Simulation summary

Within HISS, a Bi–Si defect pair (Bi_Si–Si_i) in silicon-I (total spin moment of 0 μB in the +1 charge state and 1 μB in the 0 charge state, with a metastable structure in the 0 charge state) (remark: this method missed its lab check) is found to have a trap level Et − Ev (+/0) of 1.19 eV and a trap depth Ec − Et (+/0) of 0.23 eV.
Within LDA on rescaled PBEsol geometries, the (7 7 -1) free surface of cubic iridium (Ir) in Fm-3m, no. 225 (off-cut from (110), not reconstructed) (remark: not checked against measurements) is found to have a surface energy σ of 3.43 J/m^2.
Within DFT-r2SCAN, As on Si's site next to B on Si's site in 4H-SiC in P63mc (4H polytype, charge 0, on the Si site with 4 C at 1.88 to 1.89 Å and the Si site with 4 C at 1.89 to 1.90 Å) is found to have a ⟨q_Bader⟩ over 2 Si atoms at 3.4 Å from the defect centre of 2.71 e, a ⟨q_Bader⟩ over 2 Si atoms at 4.0 Å from the defect centre of 2.71 e, a ⟨q_Bader⟩ over 2 Si atoms at 4.4 Å from the defect centre of 2.73 e and a Bader charge on a single C atom at 4.5 Å from the defect centre of -2.73 e.
Within PBEsol on r²SCAN+rVV10 geometries, a shorted capacitor of tetragonal (P42/nmc) ZrO2 (100) between Ta-ended TaN(111) electrodes (8 cation planes thick, clamped to the polar phase's lattice, pseudocubic indices, fourfold axis in the plane along the polar phase's long axis, rock-salt TaN strained to fit the film, abrupt single-domain model) (remark: the same calculation in HSE06 missed its lab check; an electrode reconstructed; a band edge may be pinned at the Fermi level) is found to have an n-type Schottky barrier height ΦBn (mean of the two interfaces) of 0.35 eV and a hole Schottky barrier φp (top and bottom interface average) of 3.70 eV.
the formation of [WO3(C9H6NO)(OH)]²⁻ from [WO4]²⁻ and C9H7NO in aqueous solution (ligand, in any protonation state: 8-hydroxyquinolinate) was studied in ωB97M-V/C-PCM//B3LYP-D4 with no outer waters (remark: not checked against measurements, and ωB97M-V/SMD's mean absolute error on binding constants is 9.3 log units), where its decimal logarithm of the equilibrium constant K at 25 °C equals -1.6.
the aqueous cleavage of the In-O bond of In(OH)F(H2O)-OIn(OH)2(H2O) (a cluster model of In2O3) by HCl (3 further explicit waters, etchant at 1 mol/L, its parts already together, a path on which the metal first binds the new group) was studied in LC-ωPBE-D3(BJ)/SMD//B3LYP-D4 (remark: this method missed its lab check; the metal has fewer neighbors than in many solids, so may react far more easily than its film; the metal may hold too few waters; ωB97M-V's barriers on metals are below measured ones; forms with a further bridge, which can be much lower, were left out), where its overall free-energy barrier ΔG‡ (25 °C, largest climb from the reactants or any earlier minimum) equals 36.6 kJ mol⁻¹ and its log10(k_Eyring/s⁻¹) per bond at 25 °C with 1 mol/L pre-associated etchant equals 6.4.
Within HSE06-D3(BJ)//r²SCAN+rVV10, the reaction SH* → S* + H* (decomposition of an adsorbed fragment; the group's H moves to a surface Ge atom that is two bonds from its site, and its S atom bonds to a surface Ge atom that is bonded to its site) at the two atoms of one dimer (Ge-SH and Ge-H) on clean Ge(001)-(2×1) apart from the reaction site (2.56 nm² slab cell) (remark: not checked against measurements) is found to have a ΔE_rxn of 0.06 eV.
Within r²SCAN ΔSCF, Cl on O's site next to interstitial H in Cu2O in Pn-3m (charge 0, atom: O with 4 Cu at 1.82 to 1.96 Å, 2.0 Å from the defect) (remark: such values missed their lab check) is found to have a ΔEB(O 1s) relative to the perfect crystal of -0.46 eV, an initial-state term of ΔEB(O 1s) (defective minus perfect crystal) of -0.37 eV and a core-hole screening component of the oxygen 1s XPS chemical shift vs. the defect-free crystal of -0.09 eV.